First-principles data

the reaction Ru(CH2CHCHCH2)(PhEt)* → Ru(CH2CHCHCH2)* + PhEt* on Ru(0001) precovered with 7.5 CO per nm² (1.59 nm² cell, PhEt: ethylbenzene) was studied in RPBE//rev-vdW-DF2 (remark: an adsorbate's ring lies on the surface, and has nearly left its metal; an adsorbed state may be short-lived; the reactant is unbound in this method, so this means little), where its barrier height from the adsorbed reactant to the transition state equals 0.54 eV.
Within HSE06+rVV10 on r²SCAN+rVV10 geometries, one Sc atom on free-standing monolayer 1T-PtSe2 with two Se vacancies, one in each face and as close as they can be (remark: the same calculation in r2SCAN+rVV10 missed its lab check; a lower state that displaces an atom of the sheet isn't counted) is found to have a binding energy at the most stable site, relative to the free atom (positive = bound) of 6.60 eV and a most favourable site energy, adatom on the perfect sheet taken as zero of -2.33 eV.